Computed values

When a Cr dopant on an Au site in blue gold (AuIn2) (1 in 8) is calculated with AM05 (remark: doubtful: it includes the strain energy of another functional's geometry), the substitution energy is 2.1 eV.
When a Ti dopant on a Bi site in YCd2BiO6 in R3 (1 in 4) is calculated with MS1 (remark: doubtful: it includes the strain energy of another functional's geometry), the substitution energy is -5.2 eV.
We ran rev-vdW-DF2 on a Ta dopant on a Zr site in HfZr2TiSi8 in Amm2 (1 in 8) (remark: doubtful: it includes the strain energy of another functional's geometry) and found that its substitution energy is 1.3 eV.
When a Ta dopant on a Nb site in Nb3Ru in Pm-3n (1 in 24) is calculated with r2SCAN, the substitution energy is -0.1 eV.